Simulation summary

With r²SCAN+rVV10 shifted to the HSE06 gap, we obtain for C13H7Cl2N2O2 (#2) a theoretical E_onset − Eg of 0.06 eV, a direct-transition absorption onset at α = 10 × 10⁴ cm⁻¹ of 2.17 eV, a direct contribution to the absorption coefficient at 589 nm of 0.00 per μm and an ideal solar cell efficiency η (thickness L = 0.5 μm, direct absorption) of 7.6 %.
With r²SCAN shifted to the HSE06 gap, we obtain for Cd2Cs3RbSn2 (#6) a theoretical E_onset − Eg of 0.10 eV, a direct-transition absorption onset at α = 10 × 10⁴ cm⁻¹ of 1.52 eV, a direct contribution to the absorption coefficient at 589 nm of 39 per μm and an ideal solar cell efficiency η (thickness L = 0.5 μm, direct absorption) of 18.9 %.
With r²SCAN shifted to the HSE06 gap, we obtain for AgCuLa2O2S2 (#115) a theoretical E_onset − Eg of 0.06 eV, a direct-transition absorption onset at α = 10 × 10⁴ cm⁻¹ of 3.59 eV, a direct contribution to the absorption coefficient at 589 nm of 0.00 per μm and an ideal solar cell efficiency η (thickness L = 0.5 μm, direct absorption) of 8.9 %.
With r²SCAN+rVV10 shifted to the HSE06 gap, we obtain for Cu2Ge3Te4 (#12) a theoretical E_onset − Eg of 0.30 eV, a direct-transition absorption onset at α = 10 × 10⁴ cm⁻¹ of 1.10 eV, a direct contribution to the absorption coefficient at 589 nm of 100 per μm and an ideal solar cell efficiency η (thickness L = 0.5 μm, direct absorption) of 18.1 %.
Calculations on silver copper selenide (#8) with r²SCAN+rVV10 shifted to the HSE06 gap yield a theoretical E_onset − Eg of 0.06 eV, a direct-transition absorption onset at α = 10 × 10⁴ cm⁻¹ of 2.25 eV, a direct contribution to the absorption coefficient at 589 nm of 6.1 per μm and an ideal solar cell efficiency η (thickness L = 0.5 μm, direct absorption) of 28.7 %.
Calculations on PbS6Sn2U (#146) with r²SCAN+rVV10 shifted to the HSE06 gap yield a theoretical E_onset − Eg of 0.27 eV, a direct-transition absorption onset at α = 10 × 10⁴ cm⁻¹ of 1.86 eV, a direct contribution to the absorption coefficient at 589 nm of 48 per μm and an ideal solar cell efficiency η (thickness L = 0.5 μm, direct absorption) of 24.8 %.
With r²SCAN shifted to the HSE06 gap + SOC, we obtain for Ba2Bi2Ca2Se (#139) a theoretical E_onset − Eg of 0.09 eV, a direct-transition absorption onset at α = 10 × 10⁴ cm⁻¹ of 1.46 eV, a direct contribution to the absorption coefficient at 589 nm of 30 per μm and an ideal solar cell efficiency η (thickness L = 0.5 μm, direct absorption) of 13.3 %.
Calculations on Bi2InO4Br (P4/mmm) with r²SCAN shifted to the HSE06 gap yield a theoretical E_onset − Eg of 0.69 eV, a direct-transition absorption onset at α = 10 × 10⁴ cm⁻¹ of 4.37 eV, a direct contribution to the absorption coefficient at 589 nm of 0.00 per μm and an ideal solar cell efficiency η (thickness L = 0.5 μm, direct absorption) of 2.1 %.
With r²SCAN+rVV10 shifted to the HSE06 gap, we obtain for Ba5Bi2Sn (#62) a theoretical E_onset − Eg of 0.09 eV, a direct-transition absorption onset at α = 10 × 10⁴ cm⁻¹ of 1.14 eV, a direct contribution to the absorption coefficient at 589 nm of 44 per μm and an ideal solar cell efficiency η (thickness L = 0.5 μm, direct absorption) of 23.1 %.
With r²SCAN+rVV10 shifted to the HSE06 gap, we obtain for C14H4O6 (#14) a theoretical E_onset − Eg of 0.02 eV, a direct-transition absorption onset at α = 10 × 10⁴ cm⁻¹ of 2.54 eV, a direct contribution to the absorption coefficient at 589 nm of 0.00 per μm and an ideal solar cell efficiency η (thickness L = 0.5 μm, direct absorption) of 12.3 %.
Calculations on RbMnPuS3 (Cmcm) with r²SCAN+rVV10 shifted to the HSE06 gap yield a theoretical E_onset − Eg of 0.65 eV, a direct-transition absorption onset at α = 10 × 10⁴ cm⁻¹ of 2.74 eV, a direct contribution to the absorption coefficient at 589 nm of 0.00 per μm and an ideal solar cell efficiency η (thickness L = 0.5 μm, direct absorption) of 10.3 %.
With r²SCAN shifted to the HSE06 gap, we obtain for Mg2ZrS4 (Cmcm) a theoretical E_onset − Eg of 0.30 eV, a direct-transition absorption onset at α = 10 × 10⁴ cm⁻¹ of 2.86 eV, a direct contribution to the absorption coefficient at 589 nm of 4.1 per μm and an ideal solar cell efficiency η (thickness L = 0.5 μm, direct absorption) of 23.6 %.
Calculations on Ag2S2SeTe (#36) with r²SCAN+rVV10 shifted to the HSE06 gap yield a theoretical E_onset − Eg of 0.46 eV, a direct-transition absorption onset at α = 10 × 10⁴ cm⁻¹ of 2.47 eV, a direct contribution to the absorption coefficient at 589 nm of 0.00 per μm and an ideal solar cell efficiency η (thickness L = 0.5 μm, direct absorption) of 12.7 %.
With r²SCAN shifted to the HSE06 gap, we obtain for Li2NbSe4Ta (#187) a theoretical E_onset − Eg of 0.70 eV, a direct-transition absorption onset at α = 10 × 10⁴ cm⁻¹ of 1.77 eV, a direct contribution to the absorption coefficient at 589 nm of 25 per μm and an ideal solar cell efficiency η (thickness L = 0.5 μm, direct absorption) of 14.6 %.
With r²SCAN shifted to the HSE06 gap, we obtain for Cu2HgS2Se2Si (#42) a theoretical E_onset − Eg of 0.05 eV, a direct-transition absorption onset at α = 10 × 10⁴ cm⁻¹ of 2.26 eV, a direct contribution to the absorption coefficient at 589 nm of 8.6 per μm and an ideal solar cell efficiency η (thickness L = 0.5 μm, direct absorption) of 31.8 %.
With r²SCAN+rVV10 shifted to the HSE06 gap, we obtain for CdCl6HgRb2 (#87) a theoretical E_onset − Eg of 0.99 eV, a direct-transition absorption onset at α = 10 × 10⁴ cm⁻¹ of 3.96 eV, a direct contribution to the absorption coefficient at 589 nm of 0.00 per μm and an ideal solar cell efficiency η (thickness L = 0.5 μm, direct absorption) of 2.0 %.
With r²SCAN shifted to the HSE06 gap, we obtain for Sr2CuGaO3S (P4/nmm) a theoretical E_onset − Eg of 0.16 eV, a direct-transition absorption onset at α = 10 × 10⁴ cm⁻¹ of 3.97 eV, a direct contribution to the absorption coefficient at 589 nm of 0.51 per μm and an ideal solar cell efficiency η (thickness L = 0.5 μm, direct absorption) of 13.2 %.
With r²SCAN shifted to the HSE06 gap, we obtain for Ag9AlS6 (#1) a theoretical E_onset − Eg of 0.09 eV, a direct-transition absorption onset at α = 10 × 10⁴ cm⁻¹ of 2.44 eV, a direct contribution to the absorption coefficient at 589 nm of 7.4 per μm and an ideal solar cell efficiency η (thickness L = 0.5 μm, direct absorption) of 28.5 %.
With r²SCAN+rVV10 shifted to the HSE06 gap, we obtain for CrPS3Se (#12) a theoretical E_onset − Eg of 0.15 eV, a direct-transition absorption onset at α = 10 × 10⁴ cm⁻¹ of 2.93 eV, a direct contribution to the absorption coefficient at 589 nm of 0.00 per μm and an ideal solar cell efficiency η (thickness L = 0.5 μm, direct absorption) of 12.0 %.
With r²SCAN+rVV10 shifted to the HSE06 gap, we obtain for CdI2-type silicon(IV) sulfide a theoretical E_onset − Eg of 0.90 eV, a direct-transition absorption onset at α = 10 × 10⁴ cm⁻¹ of 4.58 eV, a direct contribution to the absorption coefficient at 589 nm of 0.00 per μm and an ideal solar cell efficiency η (thickness L = 0.5 μm, direct absorption) of 2.8 %.
With r²SCAN shifted to the HSE06 gap, we obtain for CrGeO6Pt (#102) a theoretical E_onset − Eg of 0.02 eV, a direct-transition absorption onset at α = 10 × 10⁴ cm⁻¹ of 1.60 eV, a direct contribution to the absorption coefficient at 589 nm of 43 per μm and an ideal solar cell efficiency η (thickness L = 0.5 μm, direct absorption) of 30.5 %.
Calculations on AuO6PuRb2 (#139) with r²SCAN shifted to the HSE06 gap yield a theoretical E_onset − Eg of 0.05 eV, a direct-transition absorption onset at α = 10 × 10⁴ cm⁻¹ of 2.24 eV, a direct contribution to the absorption coefficient at 589 nm of 2.0 per μm and an ideal solar cell efficiency η (thickness L = 0.5 μm, direct absorption) of 23.3 %.
Calculations on EuGa2O12Se4 (#10) with r²SCAN shifted to the HSE06 gap yield a theoretical E_onset − Eg of 0.06 eV, a direct-transition absorption onset at α = 10 × 10⁴ cm⁻¹ of 2.86 eV, a direct contribution to the absorption coefficient at 589 nm of 0.00 per μm and an ideal solar cell efficiency η (thickness L = 0.5 μm, direct absorption) of 15.1 %.
With r²SCAN shifted to the HSE06 gap, we obtain for BaPb2Sr3 (#26) a theoretical E_onset − Eg of 0.12 eV, a direct-transition absorption onset at α = 10 × 10⁴ cm⁻¹ of 1.24 eV, a direct contribution to the absorption coefficient at 589 nm of 63 per μm and an ideal solar cell efficiency η (thickness L = 0.5 μm, direct absorption) of 8.7 %.
With r²SCAN shifted to the HSE06 gap, we obtain for Ca3Ce2N6Np (#12) a theoretical E_onset − Eg of 0.00 eV, a direct-transition absorption onset at α = 10 × 10⁴ cm⁻¹ of 1.85 eV, a direct contribution to the absorption coefficient at 589 nm of 18 per μm and an ideal solar cell efficiency η (thickness L = 0.5 μm, direct absorption) of 30.2 %.
Calculations on CdO2Zn (#122) with r²SCAN shifted to the HSE06 gap yield a theoretical E_onset − Eg of 0.02 eV, a direct-transition absorption onset at α = 10 × 10⁴ cm⁻¹ of 1.95 eV, a direct contribution to the absorption coefficient at 589 nm of 11 per μm and an ideal solar cell efficiency η (thickness L = 0.5 μm, direct absorption) of 32.0 %.
Calculations on F5ORu2 (#152) with r²SCAN shifted to the HSE06 gap yield a theoretical E_onset − Eg of 0.04 eV, a direct-transition absorption onset at α = 10 × 10⁴ cm⁻¹ of 1.81 eV, a direct contribution to the absorption coefficient at 589 nm of 32 per μm and an ideal solar cell efficiency η (thickness L = 0.5 μm, direct absorption) of 27.1 %.
With r²SCAN+U shifted to the HSE06 gap, we obtain for alpha-CrPO4-type Co2FeO12P3Sr a theoretical E_onset − Eg of 0.38 eV, a direct-transition absorption onset at α = 10 × 10⁴ cm⁻¹ of 3.55 eV, a direct contribution to the absorption coefficient at 589 nm of 0.00 per μm and an ideal solar cell efficiency η (thickness L = 0.5 μm, direct absorption) of 4.5 %.
Calculations on Bi3PSr6 (#14) with r²SCAN+rVV10 shifted to the HSE06 gap yield a theoretical E_onset − Eg of 0.20 eV, a direct-transition absorption onset at α = 10 × 10⁴ cm⁻¹ of 1.79 eV, a direct contribution to the absorption coefficient at 589 nm of 22 per μm and an ideal solar cell efficiency η (thickness L = 0.5 μm, direct absorption) of 23.8 %.
With r²SCAN shifted to the HSE06 gap, we obtain for Rb2Mg3NbF12 (R-3m) a theoretical E_onset − Eg of 4.02 eV, a direct-transition absorption onset at α = 10 × 10⁴ cm⁻¹ of 8.49 eV, a direct contribution to the absorption coefficient at 589 nm of 0.00 per μm and an ideal solar cell efficiency η (thickness L = 0.5 μm, direct absorption) of 0.1 %.
With r²SCAN+rVV10 shifted to the HSE06 gap, we obtain for dipotassium tetrabromopalladate (#123) a theoretical E_onset − Eg of 0.99 eV, a direct-transition absorption onset at α = 10 × 10⁴ cm⁻¹ of 3.86 eV, a direct contribution to the absorption coefficient at 589 nm of 0.00 per μm and an ideal solar cell efficiency η (thickness L = 0.5 μm, direct absorption) of 1.6 %.
With r²SCAN shifted to the HSE06 gap, we obtain for CsRb2KAu4 (R-3m) a theoretical E_onset − Eg of 1.36 eV, a direct-transition absorption onset at α = 10 × 10⁴ cm⁻¹ of 2.14 eV, a direct contribution to the absorption coefficient at 589 nm of 8.7 per μm and an ideal solar cell efficiency η (thickness L = 0.5 μm, direct absorption) of 2.2 %.